Calculated properties

Formula & Symmetry & Functional & Formation energy [eV/atom] & lab value \\
\hline
cubic PmMg$_{16}$Al$_{12}$ & I-43m & r²SCAN & -0.1 & - \\
Ni2(BO3)F & Pna21 & r²SCAN+U & -2.0 & - \\
K3CoO4 & I-42m & r²SCAN+U & -1.3 & - \\
monoclinic Na$_3$BN$_2$ & C2/m & r²SCAN & -0.6 & - \\
hexagonal KNb(CN)$_3$ & P-6m2 & r²SCAN & 0.1 & - \\
triclinic CH$_2$SCl$_4$ & P-1 & r²SCAN+D4 & -0.3 & - \\
Na4LiSbO5 & C2/m & r²SCAN & -1.8 & - \\
rhombohedral CuMgScS$_3$ & R3m & r²SCAN+rVV10 & -1.5 & - \\
trigonal Pb$_3$Zn$_3$WO$_6$(PO$_4$)$_2$ & P321 & r²SCAN+rVV10 & -2.0 & - \\
Y3Fe8Al & R3m & r²SCAN & 0.0 & - \\
D023-ZrGa3 & I4/mmm & PBE & -0.5 & - \\
trigonal Li$_2$MgS$_2$ & P-3m1 & HSE06 & -1.5 & - \\
monoclinic CrThF$_6$ & P2/c & r²SCAN+rVV10 & -3.8 & - \\
tetragonal Zr$_2$TiTl & P4/mmm & r²SCAN & -0.1 & - \\
tetragonal beryllium polyphosphate (BeP$_2$O$_6$) & P4$_3$2$_1$2 & r²SCAN+rVV10 & -2.5 & - \\
monoclinic MnFe$_3$Ir$_3$Pd & C2/m & r²SCAN & -0.2 & - \\
tetragonal cobalt distannide (CoSn$_2$) & I4/mcm & r²SCAN & 0.1 & - \\
cubic MgHfIrIn & F-43m & optB86b-vdW & -0.4 & - \\
monoclinic CoMnO$_3$(OH) & Pm & r²SCAN & -1.5 & - \\
monoclinic Ta$_4$W$_3$Os$_2$ & C2/m & PBE & -0.2 & - \\
CH2O2 & Pna21 & PBE & -0.9 & - \\
KMnF4 & P21/c & r²SCAN+U & -2.9 & - \\
β-BaZn2As2 & I4/mmm & r²SCANh & -0.8 & - \\
RbZn4As3 & R-3m & PBE & -0.3 & - \\
M'-type europium tantalate & - & r²SCAN & -3.3 & - \\
orthorhombic yttrium manganate & - & r²SCAN & -3.0 & - \\
orthorhombic CsAuS & Cmcm & r²SCAN+rVV10 & -0.9 & - \\
cubic Na$_2$InSb & Fm-3m & r²SCAN+rVV10 & -0.3 & - \\
tetragonal YRhSi & I4$_1$md & r²SCAN & -1.0 & - \\
RbOH & P4mm & r²SCAN & -1.4 & RbOH (P21/m): formation enthalpy -98.9 kcal/mol (298 K) \\
Na4Ni2Mn3O10 & C2 & PBE & -1.5 & - \\
tetragonal Ba$_3$Cd$_2$O$_4$Br$_2$ & I4/mmm & HSE06 & -2.0 & - \\